Simulation summary

MACE-MPA-0 (machine-learned potential) predicts that Mn2W5 in C2/m, monoclinic has a volume of 14.9 Å³/atom.